Simulation summary

PBEsol run on stannite HgCu2SiTe4 [I-42m, #121], Sn_Cu, site fraction 1/8 finished: substitutional energy = 1.51 eV